r2SCAN on r2SCAN+rVV10 geometries predicts that a substrate-free Hf$_{0.5}$Zr$_{0.5}$O$_{2}$ film with a thickness of 3 cation layers, cut parallel to the (111) plane of the polar Pca21 crystal (P along c, Hf and Zr ordered on alternate planes, F substituted for 4 O per 45 Å² on each face, 2 F per O removed) (remark: not checked against measurements; it may have no barrier to the lower form; only metastable) has a vacuum level offset ΔE$_{vac}$ (positive polar face minus negative polar face) of -0.68 eV.

DD-RSH-CAM gives Br on the O site (Br$_{O}$) in cubic Sc$_{2}$O$_{3}$ in Ia$\bar{3}$, No. 206 (remark: a further charge may be stable; the carriers may be the host's own; a charge may not be stable; this method missed its lab check) a q$_{max}$ (stable charge states) of 5 e.

HSE06 hybrid DFT gives an Al–H defect pair (Al$_{Y}$–H$_{i}$) in C-type Y$_{2}$O$_{3}$ (charge 0, spin 1/2, on the Y site with 6 O at a mean 2.28 Å, about C1 symmetry, nucleus: Y with 6 O at 2.20 to 2.46 Å, 3.97 Å from the atom with the most spin) (remark: this charge is never the stable one; the isotropic part lacks core polarization) a ⁸⁹Y isotropic hyperfine coupling constant of -16.9 MHz and an A$_{dip}$(⁸⁹Y) (A∥ = A$_{iso}$ + 2A_dip) of -2.40 MHz.

DD-r2SCAN predicts that a La–N defect pair (La$_{Hf}$–N$_{O}$) in ferroelectric orthorhombic HfO$_{2}$ (ground-state configuration in each charge state) (remark: the supercell may bias an open shell's anisotropy; not checked against measurements) has a strain derivative of the defect formation energy, dE_f/dε, for biaxial tension in the (001) plane, q = +1, E$_{F}$ at the VBM of -259 meV/% and a slope of defect formation energy vs. tensile strain, uniaxial stress along [100], charge +1, Fermi level at the valence band edge of -119 meV/%.

r2SCAN+rVV10 gives an α-In2Se3-type monolayer of GaInSe3 (Se-Ga-Se-In-Se from the bottom) (the polar form is the one with its fourfold metal below, uniform polarization reversal at fixed lattice, starting with the fourfold metal below and sixfold above, s is the path length over all atoms) (remark: not checked against measurements) a vacuum-to-vacuum electrostatic potential step (top minus bottom, s = 4.48 Å) of 1.15 V.

r2SCAN with HSE06 band edges predicts that C on the Al site (C$_{Al}$) in luzonite-type Ga$_{3}$AlAs$_{4}$ (ordered phase of the alloy) (remark: this method missed its lab check) has a q$_{max}$ (stable charge states) of 1 e and a lowest stable charge state of -1 e.

r2SCAN+rVV10 gives a shorted capacitor of polar (Pca21) HfO2 (001) between Mo(110) electrodes (8 cation planes thick, bcc Mo strained to fit the film, abrupt single-domain model, polarization counted from cubic fluorite, polarized from bottom to top, with one O moved from the film's outermost layer into the electrode at the bottom interface, one per 79 Å², neutral cell, planes counted from the interface that the polarization points away from) (remark: not checked against measurements) a Fermi-level density of states of cation layer 7 of 0.0079 per eV per cation and a Fermi-level density of states of cation layer 8 of 0.19 per eV per cation.

r2SCAN+rVV10 predicts that the reaction Ti-O + NH3 → Ti-NH2 + H-O of one molecule with one Ti-O bond in TiSi$_{2}$O$_{6}$ (amorphous) (transition state for attack on a representative 1.79 Å Ti–O bond, attacked Ti coordinated by 5 O, leaving O by 2 Ti at 120° to that bond) (remark: a learned potential made the glass; the attacked bond doesn't fully break; a higher saddle may lie on the way) has a partial-Hessian imaginary frequency (remaining host atoms fixed) of 331 cm⁻¹, a Ti–O distance (attacked atom to leaving atom) of 2.08 Å, a d(Ti–N) between the attacked atom and the N from the molecule of 2.00 Å, a distance between the attacking molecule's nitrogen and the transferring hydrogen of 1.67 Å and a r(leaving O···transferred H) of 1.02 Å.

B3LYP-D4/C-PCM gives IM2 in aqueous acid hydrolysis (H$_{3}$O⁺) of the Si–O bond of the SiO$_{2}$ model cluster SiF$_{3}$–OSiH$_{3}$ (4 further explicit waters, etchant at 1 mol/L, associative path; at this point: adduct) a Si–O(leaving group) distance of 1.836 Å.

r2SCAN on HSE06 geometries predicts that Ag on the Si site (Ag$_{Si}$) in zinc-blende SiGe in F$\bar{4}$3m, No. 216 (an ordered alloy, charge -2, spin 1/2, about C1 symmetry, nucleus: Ag with 4 Ge at 2.44 to 2.49 Å, part of the defect, 2.49 Å from the atom with the most spin) (remark: transition-metal guests' couplings missed their lab check; the orbital term is left out, and may be large) has a (A$_{∥}$ − A$_{iso}$)/2 for ¹⁰⁷Ag of -13.7 MHz.

r2SCAN + Landauer transport gives B in bcc W (at the Σ13 (510)[001] STGB) (interstitial impurity, 3.91 impurity atoms per nm²) (remark: this method missed its lab check on pure metals' clean boundaries; may not be converged) an excess specific resistance relative to the clean boundary of 0.23 fΩ m², a specific resistance (resistance × area) of 1.02 fΩ m², a 1 − T̄ (T̄ = mean electron transmission probability) of 47.2 % and a G/A (Landauer) of 0.4638 ×10¹⁵ S/m².

HISS predicts that C on N's site in BN in F-43m (net spin 0 μB at charge +1 and 1 μB at charge 0) (remark: such barriers missed their lab check, and real ones can be far lower) has a classical barrier for hole capture at charge state 0 (configuration-coordinate diagram) of 0.03 eV and a Marcus activation energy for hole capture by the defect in charge state 0 of 0.04 eV.

r2SCAN meta-GGA gives interstitial B diffusion along the (110) twin boundary in MnP-type NiSi (remark: not checked against measurements; the defect's lowest form includes an antisite, and might come apart; some host atoms leave their sites in the lowest form) a defect segregation energy with respect to bulk NiSi (negative = bound) of -0.56 eV.

r2SCAN with HSE06 band edges predicts that Fe on Ti's site in rhombohedral BaTiO3 in R3m (in the growth that favours it most, with chemical potentials relative to the elements of -3.17 eV for Fe and -8.9 eV for Ti) (remark: not checked against measurements) has a charge-state +2 formation energy (E$_{F}$ at the VB maximum) of -1.39 eV, a charge-state +1 formation energy (E$_{F}$ at the VB maximum) of -0.58 eV, a charge-state 0 formation energy (E$_{F}$ at the VB maximum) of 0.81 eV, a charge-state -1 formation energy (E$_{F}$ at the VB maximum) of 2.16 eV, a charge-state -2 formation energy (E$_{F}$ at the VB maximum) of 5.06 eV and a defect formation energy with E$_{F}$ halfway between the VBM and CBM of 0.18 eV.

LAK on r2SCAN geometries gives an O atom (bonded to 2 Ga and 1 Zn at 1.83 to 1.97 Å) in a-Ga-Zn-O (cation ratio Ga:Zn = 1:1) (melt-quench model no. 6, without defects) (remark: such values missed their lab check; a learned potential made the glass) an oxygen-17 quadrupolar coupling C_Q of 4.53 MHz.

harmonic transition-state theory on optB88-vdW//rev-vdW-DF2 gives the reaction IrCp(CO)2* → IrCp(CO)* + CO* on Ir(111) (remark: the same calculation in rev-vdW-DF2 missed its lab check on barriers; an adsorbate's ring lies on the surface, and has nearly left its metal) a lg(k$_{fwd}$/s⁻¹) at 200 °C of 10.1, a lg(k$_{fwd}$/s⁻¹) at 300 °C of 10.7 and a lg(k$_{fwd}$/s⁻¹) at 400 °C of 11.1.

r2SCAN with HSE06 band edges gives Cu on Mg's site in MgZnO2 in Pmc21 (an ordered alloy, with the pure elements as reservoirs) (remark: not checked against measurements) a defect formation energy with E$_{F}$ halfway between the VBM and CBM of 5.02 eV and a favoured charge state with the Fermi energy at the middle of the band gap of 0.00 e.

harmonic transition-state theory on rev-vdW-DF2 predicts that the reaction Cu(hfac)(cod)* + O* → Cu(cod)* + CF3C(O)2CHC(CF3)O* on Cu(111) (cod: 1,5-cyclooctadiene, hfac: hexafluoroacetylacetonate) (remark: this method missed its lab check on barriers; the saddle is only one stage's, and another may be higher; DFT didn't follow the whole path) has a log₁₀(k_−1/s⁻¹), reverse step, per site with θ = 1 for each reacting adsorbate, T = 300 °C of 11.9.

ωB97X-D3(BJ) gives the transition state of the gas-phase protolysis Ta(OH)2I3 + H2O → Ta(OH)3I2 + HI (singlet path, step 2 of 2) a H–I separation for the bond created by the reaction of 1.82 Å and a H–I Mayer BO (bond made in the reaction) of 0.68.

rev-vdW-DF2//r2SCAN+rVV10 predicts that the reaction Br* + H* → HBr (ligand's removal by adsorbed hydrogen; following HBr → Br* + H*) on Co(0001) surface, no adsorbates or surface termination groups (0.84 nm² surface cell) (remark: not checked against measurements) has an energy of reaction to the separated products of 2.25 eV, a ΔE$_{r}$ to the adsorbed product state, prior to desorption of 1.95 eV and an E$_{des}$ of the gaseous product of 0.30 eV.

RPBE//rev-vdW-DF2 gives dissociation of adsorbed Ru(acac)2(CO)$_{2}$ into Ru(acac)(CO)$_{2}$* and acac* on ruthenium(10$\bar{1}$5) bearing a CO precoverage of 5.9 nm⁻² (1.69 nm² cell, acac: acetylacetonate) (remark: the clean surface was searched harder than the layer; DFT didn't follow the whole path; it binds differently on the clean surface; the clean surface's value is doubtful) a change in transition-state energy from the clean surface, with both energies relative to the gas of 2.31 eV.

HSE06 hybrid DFT gives Si on N's site next to Ti on Si's site in beta-Si3N4 in P63/m (charge +3, spin 1, on the N site with 3 Si at a mean 1.74 Å, about Cs symmetry, nucleus: Ti with 6 N at 2.47 to 2.61 Å and 3 Si at 2.71 to 2.80 Å, part of the defect and with the most spin) (remark: transition-metal guests' couplings missed their lab check; much of the isotropic part may be the PAW potential's error; the orbital term is left out, and may be large) a principal value of A(⁴⁷Ti) with the smallest magnitude of 17.6 MHz, a principal value of A(⁴⁷Ti) with the second-largest magnitude of 26.5 MHz, a principal value of A(⁴⁷Ti) with the largest magnitude of 34.5 MHz and a core correction A$_{1c}$ to the isotropic ⁴⁷Ti HFCC of 48.6 MHz.

HSE06 hybrid DFT gives Ta substituting for W in an isolated 2H-WSe$_{2}$ monolayer biaxially compressed by 2% (remark: such sites, shapes and spins missed their lab check) a total spin magnetization for charge state -1 of 0.0 Bohr magnetons, a d$_{min}$(Ta–Se) in charge state -1 of 2.55 Å and a Ta Bader charge, charge state -1 of 1.61 e.

r2SCAN meta-GGA gives an O atom (of a hydroxyl; neighbours Ga at 1.83 Å (which has 4 O), In at 2.19 Å (6 O); H at 0.973 Å; 0.97 Å from the defect) at interstitial H (charge -1; as a hydroxyl; nearest metals Ga at 2.3 Å, In at 2.6 Å, In at 2.8 Å, In at 2.8 Å and Ga at 3.0 Å) in amorphous In-Ga-Zn oxide (In:Ga:Zn = 3:1:2) (remark: such values missed their lab check; a learned potential made the glass; it may ionize in a larger cell; metals trap two of the electrons, and in HSE06 such forms are almost never as stable as charge +1; the sign means little, as η is near 1) an oxygen-17 quadrupolar coupling C_Q of -5.90 MHz and a η$_{Q}$ of 0.92.